Cr6Re7 (R-3m) by r2SCAN meta-GGA -> net spin moment 0.00 μB per atom
Sc4NiGe8 (Pmm2) by r2SCAN meta-GGA -> net spin moment 0.00 μB per atom